Relaxed structures from a DFT study of a Ge vacancy near the interface of HfO2/SiO2 on Si0.75Ge0.25(001) strained to Si

They can include metastable forms and reference structures, such as a clean host or a free molecule. Learned potentials proposed many of the starting structures, and made any amorphous part.

A periodic cell (Ge21H4Hf33O130Si100, charge +1, net moment 1 μB), relaxed in HSE06:
288
Lattice="10.8885 0 0 0 10.8885 0 1.0626 -0.3853 38.1647" pbc="T T T"
O 2.945 2.751 0.142
Si 4.121 3.876 0.232
O 8.361 8.141 0.176
Si 9.533 9.263 0.21
Si 2.005 7.01 0.331
Si 4.088 9.366 0.281
Si 1.668 1.786 0.383
Si 7.26 6.981 0.402
Si 7.67 1.83 0.503
Si 9.364 3.598 0.629
Si 0.279 8.131 1.523
Ge 2.833 0.044 1.582
Si 5.788 2.803 1.585
Ge 5.638 8.199 1.618
Si 8.598 0.055 1.654
Si 3.131 5.476 1.69
Ge 8.344 5.389 1.76
Ge 0.288 2.762 2.009
Si 4.514 1.232 2.766
Ge 7.043 9.644 2.94
Si 9.86 6.766 2.961
Si 1.523 9.515 3.012
Si 4.374 6.846 3.091
Si 9.812 1.28 3.226
Si 6.944 4.103 3.161
Ge 1.96 4.138 3.359
Si 5.611 0.042 4.433
Si 8.361 2.711 4.431
Ge 8.384 8.118 4.368
Si 2.909 8.184 4.372
Si 5.574 5.431 4.493
Si 0.251 5.471 4.47
Si 0.254 10.814 4.522
Si 3.92 4.048 5.447
Si 6.954 1.401 5.752
Si 9.726 4.092 5.788
Si 6.975 6.788 5.814
Si 1.518 6.894 5.774
Si 4.25 9.535 5.777
Si 9.683 9.513 5.787
Si 1.544 1.341 5.856
Ge 5.385 2.721 6.955
Ge 8.299 0.009 7.143
Ge 2.839 5.441 7.091
Si 2.927 0.021 7.174
Si 11.058 2.718 7.171
Si 8.355 5.45 7.152
Ge 10.996 8.149 7.189
Si 5.618 8.174 7.155
Ge 6.848 4.1 8.423
Si 9.678 1.365 8.525
Si 1.494 4.101 8.535
Si 4.262 6.782 8.494
Ge 1.503 9.559 8.544
Si 4.235 1.375 8.556
Si 9.655 6.776 8.596
Si 6.956 9.524 8.552
Si 5.635 0.026 9.903
Si 10.976 0 9.906
Ge 8.235 2.693 9.881
Si 2.892 2.787 9.883
Si 11.035 5.431 9.934
Si 5.566 5.451 9.906
Ge 2.902 8.138 9.92
Si 8.303 8.173 9.931
Si 1.493 1.393 11.111
Si 9.604 4.101 11.232
Si 4.312 9.546 11.246
Si 4.251 4.104 11.335
Si 1.5 6.789 11.31
Si 6.918 6.814 11.255
Si 9.639 9.533 11.336
Si 6.934 1.331 11.376
Ge 2.897 0.091 12.475
Ge 10.968 2.647 12.504
Si 5.598 2.721 12.738
Si 2.922 5.524 12.681
Ge 8.266 5.466 12.666
Ge 5.62 8.177 12.719
Si 11.039 8.168 12.658
Si 8.276 -0.036 12.772
Ge 1.491 4.061 13.839
Si 1.589 9.581 13.847
Si 4.224 1.317 14.045
Si 9.705 1.302 14.042
Si 9.682 6.839 14.047
Si 6.922 4.088 14.135
Si 4.181 6.898 14.168
Ge 6.979 9.505 14.32
Si 2.575 2.495 15.198
Si 10.853 5.198 15.196
Si 0.49 0.162 15.27
Si 8.646 2.951 15.297
Si 3.205 8.761 15.324
Si 5.791 5.745 15.433
Si 4.999 10.406 15.363
Si 8.207 7.821 15.613
O 1.505 1.367 15.687
O 9.748 4.091 15.741
O 7.015 6.741 15.842
H 0.729 5.803 16.304
O 2.998 3.297 16.538
O 8.123 2.184 16.636
O 11.147 10.238 16.675
H 5.244 -0.052 16.768
O 2.43 8.652 16.791
O 5.093 5.392 16.857
O 8.855 8.051 17.104
Si 1.236 9.364 17.656
O 6.437 3.527 18.034
Si 7.828 2.705 18.143
Si 2.548 3.374 18.092
O 10.009 5.908 18.15
O 1.032 3.98 18.207
Si 5.285 4.634 18.266
O 11.181 8.25 18.343
Si 9.754 7.493 18.35
O 9.193 3.47 18.605
O 2.629 1.895 18.707
O 3.791 4.201 18.753
Si 10.469 4.484 18.794
O 1.924 10.265 18.805
O 7.445 1.489 19.106
O 5.918 5.549 19.44
Si 2.03 0.753 19.661
O 8.995 7.745 19.784
O 11.419 1.256 20.041
O 6.643 10.072 20.13
Si 7.508 0.543 20.404
O 10.686 4.705 20.363
O 9.1 0.25 20.604
O 2.902 0.58 21.002
Si 6.365 5.18 20.957
Si 10.364 1.021 21.215
O 7.806 4.525 21.233
Si 9.182 7.981 21.383
Hf 5.983 8.791 21.457
O 5.262 4.157 21.594
O 6.362 6.652 21.655
O 7.046 1.212 21.789
O 3.236 5.76 21.835
O 10.348 8.933 21.768
Hf 9.692 4.454 21.987
O 4.142 8.227 22.047
O 10.014 2.405 22.057
O 9.299 6.565 22.223
O 7.838 8.552 22.199
O 2.841 3.148 22.328
O 1.548 7.704 22.315
Si 3.874 4.369 22.358
O 11.02 0.27 22.494
Si 3.007 7.188 22.538
O 5.402 10.255 22.737
Hf 3.123 1.034 22.916
O 11.263 4.797 23.307
Hf 0.689 9.233 23.289
O 2.584 9.964 23.439
Hf 7.562 6.629 23.486
Hf 6.567 0.845 23.682
O 4.873 1.927 23.733
O 1.576 1.814 23.873
O 3.83 4.597 24.012
O 6.459 5.003 23.993
Hf 10.427 1.54 24.111
O 8.842 4.859 24.104
O 8.396 1.979 24.165
O 3.338 7.209 24.21
O 5.869 7.601 24.209
Hf 1.832 3.825 24.333
Hf 4.433 9.193 24.291
O 11.451 7.827 24.823
Hf 10.416 6.029 24.885
O 8.716 7.431 24.943
O 10.641 10.613 24.902
O 6.216 10.149 25.053
O 3.708 0.318 25.241
Hf 7.489 3.603 25.181
Hf 5.032 5.912 25.158
O 11 3.056 25.422
O 1.366 5.48 25.611
O 6.562 1.673 25.685
Hf 4.526 2.181 25.865
O 2.703 3.004 26.053
O 5.574 4.001 26.104
Hf 2.147 7.31 26.171
O 3.702 8.764 26.19
O 6.692 6.263 26.5
O 3.744 6.02 26.676
O 8.611 9.76 26.682
O 9.783 5.991 26.766
Hf 6.83 -0.252 26.911
Hf 8.3 7.572 26.943
O 1.461 0.768 27.038
O 1.281 9.116 27.04
Hf 10.53 10.422 26.954
O 7.979 3.745 27.078
Hf 3.023 10.462 27.079
O 9.935 1.45 27.214
Hf 0.939 2.707 27.32
O 4.686 0.902 27.519
O 6.508 8.822 27.733
Hf 6.509 4.914 28.068
O 1.928 6.887 28.23
O 9.978 7.926 28.183
O 7.259 1.131 28.344
O 10.387 3.906 28.368
Hf 8.871 2.491 28.541
O 2.244 3.78 28.49
O 4.908 3.678 28.656
Hf 3.379 5.468 28.657
O 8.031 6.163 28.716
Hf 9.965 5.856 28.903
O 5.217 6.4 29.015
O 2.783 9.696 29.041
O 10.629 10.32 29.042
Hf 0.838 8.506 29.137
Hf 5.595 1.867 29.366
O 0.937 1.862 29.548
O 7.301 3.455 29.579
Hf 5.78 8.336 29.565
O 5.397 10.474 29.822
O 3.736 1.494 30.087
O 11.065 6.94 30.285
O 9.27 1.856 30.434
Hf 2.375 2.97 30.37
O 2.899 5.11 30.548
O 7.394 8.232 30.553
Hf 10.905 0.48 30.749
Hf 3.6 10.35 30.699
O 9.562 4.627 30.938
O 0.942 9.353 31.049
O 4.431 8.478 31.086
O 5.879 2.463 31.422
Hf 7.944 3.226 31.556
O 1.958 0.832 31.807
O 1.095 3.68 31.844
Si 10.613 4.487 32.142
Si 7.739 8.418 32.115
O 3.548 3.39 32.23
O 7.097 4.911 32.253
Hf 11.187 7.857 32.296
O 2.428 7.208 32.448
O 9.199 7.86 32.378
O 9.907 0.09 32.455
O 7.488 9.957 32.52
Hf 2.546 5.182 32.622
Si 4.854 2.584 32.685
O 7.855 1.716 32.83
O 11.27 5.809 32.782
O 6.541 7.587 32.932
O 3.24 9.832 32.902
Si 8.444 0.251 33.107
O 4.265 1.122 33.088
O 4.769 5.947 33.128
Hf 4.088 7.948 33.138
Si 2.763 0.464 33.188
O 9.828 3.586 33.274
Si 6.416 5.937 33.256
O 5.463 3.291 34.028
O 11.24 8.697 34.106
O 1.966 0.774 34.529
O 2.468 5.187 34.595
O 8.316 0.075 34.738
O 7.247 5.834 34.664
Si 10.043 3.441 34.917
O 3.472 7.59 35.016
O 11.559 2.885 35.292
O 9.315 7.458 35.435
O 8.854 2.518 35.465
O 9.694 4.907 35.486
Si 10.814 8.124 35.533
Si 2.001 1.958 35.64
O 3.539 2.516 35.557
Si 5.161 2.781 35.552
Si 8.539 6.053 35.625
Si 2.489 6.431 35.615
Si 7.874 1.254 35.739
O 6.262 1.574 35.725
O 11.882 6.98 35.932
O 5.489 3.792 36.801
O 10.86 9.2 36.793
O 1.892 1.31 37.134
O 2.884 5.836 37.094
O 7.904 5.988 37.125
H 5.709 9.599 37.218
O 8.23 0.81 37.251
H 10.971 3.658 37.495
O 4.026 7.876 38.058

A periodic cell (Ge21H4Hf33O130Si100), relaxed in HSE06:
288
Lattice="10.8885 0 0 0 10.8885 0 1.0626 -0.3853 38.1647" pbc="T T T"
O 2.878 2.762 0.079
Si 4.069 3.876 0.212
O 8.333 8.13 0.183
Si 9.489 9.27 0.236
Si 1.622 1.757 0.333
Si 2.011 7.096 0.306
Si 4.114 9.386 0.335
Si 7.224 6.98 0.439
Si 7.553 1.803 0.507
Si 9.183 3.589 0.547
Si 0.272 8.173 1.545
Ge 2.855 0.079 1.572
Si 5.7 2.779 1.59
Si 3.073 5.51 1.618
Si 8.548 0.056 1.683
Ge 5.601 8.15 1.702
Ge 0.14 2.782 1.821
Ge 8.297 5.384 1.801
Si 4.229 1.516 2.915
Si 9.874 6.751 2.961
Si 1.547 9.571 3.021
Ge 6.998 9.652 2.986
Ge 1.817 4.062 3.062
Si 4.32 6.751 3.145
Si 9.823 1.309 3.209
Si 6.882 4.065 3.171
Si 5.53 0.131 4.39
Si 8.352 2.703 4.438
Si 0.304 5.403 4.434
Ge 8.415 8.144 4.381
Si 2.913 8.188 4.383
Si 0.44 0.136 4.535
Si 5.423 5.238 4.564
Si 3.808 3.677 5.733
Si 6.965 1.366 5.762
Si 9.753 4.076 5.784
Si 6.935 6.717 5.785
Si 1.564 6.831 5.76
Si 4.269 9.559 5.776
Si 9.823 9.591 5.75
Si 1.9 1.681 5.88
Ge 8.357 -0.014 7.124
Ge 5.512 2.667 7.116
Ge 2.858 5.39 7.143
Si 8.38 5.452 7.142
Si 5.642 8.163 7.138
Si 2.981 0.06 7.2
Si 0.234 2.745 7.192
Ge 11.055 8.141 7.158
Si 9.736 1.354 8.51
Ge 6.938 4.102 8.486
Si 4.3 6.766 8.496
Si 7.003 9.502 8.537
Ge 1.55 9.565 8.527
Si 4.307 1.326 8.648
Si 1.498 4.118 8.611
Si 9.69 6.789 8.576
Si 11.017 -0.014 9.905
Ge 8.318 2.68 9.905
Si 2.932 2.777 9.909
Si 5.609 5.449 9.925
Ge 2.945 8.14 9.913
Si 8.342 8.165 9.932
Si 5.705 -0.021 9.951
Si 11.047 5.458 9.97
Si 1.532 1.377 11.124
Si 9.651 4.098 11.264
Si 1.538 6.806 11.32
Si 6.96 6.81 11.268
Si 4.357 9.516 11.27
Si 9.677 9.527 11.341
Si 6.998 1.321 11.392
Si 4.292 4.099 11.351
Ge 2.942 0.077 12.485
Ge 11.019 2.64 12.521
Si 5.644 2.712 12.746
Si 2.959 5.525 12.688
Ge 8.299 5.458 12.682
Ge 5.66 8.159 12.742
Si 11.076 8.172 12.674
Si 8.327 -0.043 12.792
Ge 1.536 4.058 13.853
Si 1.628 9.58 13.866
Si 4.267 1.309 14.054
Si 9.749 1.3 14.059
Si 6.958 4.084 14.148
Si 9.717 6.834 14.058
Si 4.215 6.889 14.184
Ge 7.015 9.499 14.332
Si 2.62 2.49 15.206
Si 10.89 5.194 15.204
Si 0.533 0.165 15.284
Si 8.685 2.953 15.304
Si 3.242 8.754 15.338
Si 5.824 5.738 15.442
Si 5.036 10.399 15.377
Si 8.235 7.813 15.617
O 1.552 1.366 15.714
O 9.788 4.087 15.765
O 7.047 6.731 15.869
H 0.765 5.799 16.315
O 8.149 2.19 16.646
O 3.038 3.291 16.555
O 11.183 10.24 16.692
H 5.278 -0.059 16.784
O 2.465 8.644 16.812
O 5.118 5.383 16.866
O 8.885 8.053 17.112
Si 1.268 9.358 17.664
Si 7.851 2.704 18.149
Si 2.574 3.37 18.1
O 6.456 3.521 18.063
O 1.056 3.973 18.221
O 10.034 5.907 18.163
Si 5.303 4.63 18.272
Si 9.781 7.494 18.352
O 11.209 8.249 18.36
O 9.212 3.469 18.625
O 2.653 1.895 18.727
O 3.811 4.201 18.77
Si 10.492 4.481 18.798
O 1.952 10.258 18.823
O 7.472 1.481 19.108
O 5.931 5.554 19.447
Si 2.047 0.749 19.668
O 9.013 7.744 19.787
O 11.431 1.25 20.041
O 6.654 10.069 20.132
Si 7.521 0.54 20.405
O 10.705 4.704 20.372
O 9.11 0.244 20.619
O 2.91 0.578 21.016
Si 6.37 5.179 20.962
Si 10.378 1.02 21.216
O 7.81 4.526 21.245
Si 9.19 7.98 21.383
Hf 5.988 8.789 21.455
O 5.264 4.158 21.597
O 6.364 6.652 21.66
O 7.051 1.211 21.788
O 3.237 5.761 21.833
O 10.348 8.938 21.779
Hf 9.701 4.455 21.985
O 4.144 8.227 22.041
O 10.023 2.404 22.058
O 9.306 6.566 22.226
O 7.842 8.549 22.197
O 2.84 3.149 22.331
O 1.549 7.705 22.315
Si 3.874 4.37 22.356
O 11.038 0.274 22.496
Si 3.009 7.19 22.535
O 5.409 10.253 22.736
Hf 3.123 1.036 22.927
O 11.266 4.801 23.309
Hf 0.692 9.235 23.292
O 2.589 9.96 23.442
Hf 7.567 6.63 23.484
Hf 6.569 0.847 23.679
O 4.878 1.931 23.729
O 1.577 1.819 23.881
O 3.83 4.6 24.011
O 6.46 5.007 23.987
Hf 10.429 1.542 24.111
O 8.844 4.863 24.106
O 8.397 1.981 24.161
O 3.341 7.212 24.206
O 5.871 7.605 24.205
Hf 1.833 3.829 24.337
Hf 4.436 9.194 24.288
O 11.453 7.828 24.824
Hf 10.415 6.032 24.888
O 8.718 7.437 24.94
O 10.635 10.612 24.896
O 6.213 10.154 25.053
O 3.705 0.327 25.231
Hf 7.489 3.606 25.175
Hf 5.032 5.916 25.152
O 10.997 3.062 25.42
O 1.367 5.483 25.614
O 6.564 1.677 25.682
Hf 4.526 2.185 25.863
O 2.704 3.006 26.053
O 5.575 4.006 26.093
Hf 2.148 7.314 26.173
O 3.701 8.771 26.187
O 6.69 6.268 26.49
O 3.746 6.024 26.671
O 8.605 9.765 26.679
O 9.781 5.997 26.765
Hf 6.822 -0.245 26.912
Hf 8.296 7.578 26.941
O 1.454 0.771 27.021
O 1.276 9.119 27.036
Hf 10.524 10.426 26.951
O 7.978 3.753 27.07
Hf 3.015 10.468 27.074
O 9.926 1.454 27.206
Hf 0.933 2.709 27.323
O 4.686 0.9 27.507
O 6.502 8.824 27.723
Hf 6.506 4.919 28.058
O 1.934 6.897 28.229
O 9.971 7.932 28.181
O 7.256 1.141 28.338
O 10.381 3.914 28.361
Hf 8.868 2.498 28.54
O 2.238 3.784 28.483
O 4.905 3.684 28.633
Hf 3.375 5.468 28.656
O 8.021 6.174 28.706
Hf 9.954 5.859 28.908
O 5.213 6.4 29.008
O 2.769 9.714 29.038
O 10.619 10.325 29.03
Hf 0.827 8.508 29.14
Hf 5.592 1.882 29.359
O 0.918 1.869 29.52
O 7.296 3.467 29.57
Hf 5.769 8.335 29.554
O 5.402 10.485 29.808
O 3.728 1.508 30.058
O 11.059 6.936 30.276
O 9.263 1.868 30.427
Hf 2.354 2.97 30.365
O 2.893 5.103 30.541
O 7.379 8.217 30.541
Hf 10.89 0.484 30.741
Hf 3.609 10.367 30.685
O 9.543 4.643 30.92
O 0.898 9.355 31.047
O 4.417 8.485 31.061
O 5.857 2.489 31.4
Hf 7.927 3.238 31.56
O 1.943 0.844 31.76
O 1.066 3.684 31.829
Si 10.586 4.493 32.133
Si 7.716 8.407 32.106
O 3.514 3.384 32.226
O 7.079 4.919 32.259
Hf 11.163 7.864 32.31
O 9.883 0.095 32.436
O 2.402 7.21 32.423
O 9.174 7.843 32.363
O 7.47 9.95 32.49
Hf 2.52 5.184 32.623
Si 4.833 2.588 32.669
O 7.82 1.705 32.795
O 11.246 5.81 32.778
O 6.513 7.588 32.923
O 3.206 9.835 32.861
O 4.251 1.108 33.028
Si 8.417 0.247 33.089
Si 2.74 0.47 33.148
O 4.739 5.951 33.115
Hf 4.06 7.952 33.123
O 9.782 3.585 33.246
Si 6.386 5.94 33.265
O 5.445 3.287 34.005
O 11.178 8.715 34.105
O 1.921 0.789 34.464
O 2.449 5.207 34.585
O 8.28 0.064 34.712
O 7.19 5.846 34.681
Si 9.995 3.434 34.903
O 3.419 7.621 34.978
O 11.521 2.89 35.248
O 8.813 2.496 35.435
O 9.633 4.906 35.447
O 9.26 7.461 35.428
O 3.502 2.518 35.487
Si 5.128 2.775 35.534
Si 10.755 8.134 35.54
Si 1.966 1.956 35.598
Si 8.49 6.055 35.643
Si 2.446 6.46 35.601
Si 7.832 1.232 35.731
O 6.221 1.557 35.687
O 11.825 6.978 35.881
O 5.455 3.785 36.77
O 10.816 9.192 36.803
O 1.875 1.264 37.056
O 2.85 5.907 37.076
O 7.882 5.984 37.147
O 8.174 0.765 37.23
H 5.86 9.576 37.312
H 10.714 3.688 37.398
O 4.04 7.943 38.001

A periodic cell (Ge21H4Hf33O130Si100, net moment 2 μB), relaxed in HSE06:
288
Lattice="10.8885 0 0 0 10.8885 0 1.0626 -0.3853 38.1647" pbc="T T T"
O 2.93 2.743 0.108
Si 4.126 3.846 0.248
O 8.368 8.123 0.157
Si 9.537 9.248 0.228
Si 4.086 9.327 0.272
Si 1.669 1.758 0.387
Si 2.008 6.968 0.352
Si 7.264 6.969 0.421
Si 7.66 1.823 0.518
Si 9.363 3.579 0.642
Ge 2.857 0.016 1.533
Si 0.287 8.113 1.534
Si 5.774 2.757 1.589
Ge 5.646 8.194 1.626
Si 8.593 0.04 1.658
Si 3.129 5.436 1.715
Ge 8.348 5.375 1.771
Ge 0.305 2.756 2.01
Si 4.356 1.358 2.843
Si 9.876 6.74 2.975
Si 1.534 9.525 2.99
Ge 7.057 9.621 2.965
Si 6.919 4.092 3.147
Si 4.371 6.84 3.091
Si 9.81 1.281 3.217
Ge 1.965 4.108 3.403
Si 5.593 0.051 4.355
Si 8.349 2.711 4.422
Ge 8.406 8.109 4.357
Si 2.909 8.192 4.366
Si 5.567 5.426 4.498
Si 0.273 5.456 4.482
Si 0.264 10.824 4.508
Si 3.89 4.059 5.454
Si 6.921 1.394 5.715
Si 4.263 9.557 5.75
Si 1.549 1.366 5.84
Si 9.717 4.093 5.783
Si 6.978 6.793 5.801
Si 1.515 6.911 5.777
Si 9.686 9.527 5.776
Ge 5.378 2.731 6.935
Ge 8.286 0.026 7.116
Ge 2.849 5.469 7.094
Si 8.351 5.457 7.146
Si 5.619 8.189 7.136
Si 2.932 0.035 7.152
Si 11.056 2.728 7.164
Ge 10.992 8.17 7.183
Ge 6.84 4.102 8.409
Si 4.236 1.385 8.543
Si 9.67 1.374 8.509
Si 1.495 4.119 8.524
Si 4.265 6.806 8.492
Si 6.957 9.536 8.536
Ge 1.508 9.578 8.531
Si 9.654 6.787 8.585
Si 5.636 0.037 9.892
Si 10.974 0.013 9.892
Ge 8.234 2.705 9.869
Si 2.891 2.799 9.869
Si 11.035 5.444 9.926
Si 5.568 5.463 9.895
Ge 2.905 8.159 9.914
Si 8.303 8.185 9.92
Si 1.489 1.408 11.101
Si 9.603 4.113 11.221
Si 6.917 6.826 11.245
Si 4.311 9.563 11.241
Si 4.25 4.117 11.323
Si 1.501 6.804 11.301
Si 9.639 9.545 11.325
Si 6.935 1.343 11.366
Ge 2.895 0.108 12.468
Ge 10.968 2.663 12.496
Si 5.596 2.733 12.728
Si 2.921 5.536 12.673
Ge 8.266 5.479 12.656
Ge 5.619 8.189 12.71
Si 11.038 8.181 12.65
Si 8.277 -0.023 12.764
Ge 1.491 4.072 13.836
Si 1.589 9.594 13.841
Si 4.223 1.332 14.038
Si 9.706 1.315 14.035
Si 9.681 6.85 14.041
Si 6.924 4.1 14.126
Si 4.183 6.907 14.162
Ge 6.979 9.516 14.312
Si 2.575 2.505 15.193
Si 10.85 5.209 15.189
Si 0.491 0.175 15.263
Si 8.647 2.965 15.289
Si 3.206 8.772 15.314
Si 5.795 5.755 15.426
Si 4.998 10.417 15.353
Si 8.205 7.832 15.606
O 1.506 1.379 15.695
O 9.747 4.103 15.748
O 7.015 6.752 15.851
H 0.721 5.813 16.303
O 3.001 3.301 16.542
O 8.122 2.2 16.636
O 11.147 10.254 16.675
H 5.237 -0.043 16.761
O 2.432 8.664 16.79
O 5.103 5.392 16.856
O 8.854 8.059 17.105
Si 1.237 9.376 17.647
Si 7.833 2.712 18.142
Si 2.551 3.382 18.091
O 6.438 3.529 18.059
O 1.036 3.989 18.215
O 10.011 5.919 18.163
Si 5.287 4.641 18.264
Si 9.756 7.506 18.346
O 11.182 8.264 18.344
O 9.195 3.478 18.613
O 2.629 1.909 18.721
O 3.793 4.211 18.756
Si 10.471 4.492 18.795
O 1.924 10.273 18.806
O 7.461 1.491 19.109
O 5.915 5.558 19.445
Si 2.029 0.758 19.661
O 9 7.758 19.787
O 11.416 1.257 20.047
O 6.642 10.079 20.138
Si 7.508 0.551 20.408
O 10.687 4.707 20.369
O 9.097 0.25 20.626
O 2.898 0.583 21.006
Si 6.365 5.184 20.959
Si 10.366 1.023 21.224
O 7.805 4.529 21.24
Si 9.183 7.984 21.385
Hf 5.984 8.794 21.46
O 5.262 4.162 21.599
O 6.363 6.655 21.661
O 7.039 1.221 21.792
O 3.235 5.763 21.84
O 10.347 8.936 21.784
Hf 9.694 4.457 21.989
O 4.143 8.229 22.048
O 10.017 2.407 22.066
O 9.299 6.568 22.226
O 7.838 8.555 22.203
O 2.842 3.151 22.334
O 1.549 7.708 22.323
Si 3.874 4.373 22.362
O 11.026 0.273 22.502
Si 3.009 7.192 22.544
O 5.405 10.256 22.744
Hf 3.123 1.036 22.917
O 11.264 4.797 23.314
Hf 0.69 9.236 23.299
O 2.588 9.966 23.445
Hf 7.564 6.631 23.49
Hf 6.568 0.847 23.686
O 4.872 1.925 23.74
O 1.579 1.816 23.88
O 3.83 4.602 24.016
O 6.46 5.005 23.996
Hf 10.43 1.541 24.12
O 8.843 4.861 24.11
O 8.398 1.978 24.17
O 3.341 7.214 24.215
O 5.871 7.603 24.216
Hf 1.835 3.826 24.341
Hf 4.436 9.197 24.3
O 11.453 7.828 24.832
Hf 10.416 6.03 24.893
O 8.718 7.432 24.949
O 10.642 10.612 24.909
O 6.221 10.15 25.058
Hf 7.489 3.603 25.187
Hf 5.035 5.913 25.163
O 3.714 0.314 25.25
O 11.003 3.055 25.43
O 1.368 5.481 25.617
O 6.564 1.674 25.689
Hf 4.528 2.176 25.875
O 2.707 3.002 26.057
O 5.575 4 26.104
Hf 2.15 7.309 26.18
O 3.707 8.763 26.199
O 6.695 6.261 26.504
O 3.747 6.018 26.679
O 8.613 9.758 26.691
O 9.785 5.991 26.772
Hf 6.83 -0.253 26.92
O 1.466 0.765 27.04
Hf 8.302 7.57 26.953
O 1.285 9.113 27.049
Hf 10.533 10.42 26.964
O 7.982 3.745 27.081
Hf 3.026 10.458 27.093
O 9.938 1.447 27.22
Hf 0.943 2.703 27.331
O 4.694 0.894 27.524
O 6.508 8.822 27.74
Hf 6.513 4.911 28.075
O 1.937 6.888 28.236
O 9.979 7.924 28.191
O 7.263 1.131 28.349
O 10.39 3.906 28.369
O 2.249 3.778 28.492
Hf 8.876 2.49 28.551
O 4.914 3.675 28.655
Hf 3.383 5.465 28.666
O 8.032 6.164 28.718
Hf 9.966 5.852 28.916
O 5.221 6.397 29.019
O 10.632 10.318 29.046
Hf 0.84 8.502 29.149
O 2.787 9.698 29.055
Hf 5.6 1.867 29.379
O 0.939 1.86 29.544
O 7.307 3.457 29.583
Hf 5.777 8.334 29.576
O 5.406 10.477 29.832
O 3.737 1.493 30.082
O 11.072 6.932 30.285
O 9.278 1.859 30.436
Hf 2.376 2.967 30.376
O 2.906 5.102 30.551
O 7.392 8.218 30.557
Hf 3.61 10.352 30.714
Hf 10.909 0.477 30.759
O 9.565 4.634 30.929
O 4.433 8.478 31.092
O 0.932 9.348 31.057
O 5.875 2.471 31.422
Hf 7.946 3.229 31.57
O 1.958 0.828 31.803
O 1.09 3.676 31.84
Si 10.61 4.486 32.14
Si 7.738 8.407 32.121
O 3.542 3.381 32.235
O 7.095 4.912 32.255
Hf 11.188 7.856 32.318
O 9.199 7.848 32.372
O 9.903 0.088 32.453
O 2.428 7.203 32.451
O 7.49 9.948 32.513
Hf 2.545 5.175 32.636
Si 4.852 2.579 32.693
O 7.846 1.703 32.813
O 11.27 5.804 32.783
O 6.539 7.582 32.939
O 3.229 9.824 32.904
Si 8.44 0.244 33.11
O 4.265 1.105 33.062
O 4.766 5.943 33.13
Si 2.758 0.459 33.191
Hf 4.081 7.94 33.163
O 9.811 3.584 33.258
Si 6.414 5.932 33.269
O 5.462 3.28 34.032
O 11.228 8.698 34.113
O 1.958 0.771 34.524
O 2.469 5.176 34.596
O 8.306 0.069 34.733
O 7.24 5.828 34.672
Si 10.033 3.433 34.913
O 3.46 7.57 35.022
O 11.551 2.879 35.267
O 8.837 2.511 35.438
O 9.305 7.452 35.425
O 3.532 2.507 35.531
O 9.687 4.903 35.468
Si 10.803 8.118 35.546
Si 1.993 1.954 35.646
Si 5.155 2.774 35.567
Si 8.533 6.047 35.64
Si 2.476 6.41 35.636
Si 7.869 1.244 35.749
O 6.255 1.561 35.719
O 11.865 6.96 35.906
O 5.484 3.785 36.804
O 10.868 9.185 36.8
O 1.878 1.308 37.128
O 2.847 5.804 37.105
O 7.91 5.974 37.134
O 8.247 0.8 37.245
H 5.734 9.51 37.194
H 10.95 3.642 37.498
O 4.071 7.785 38.046
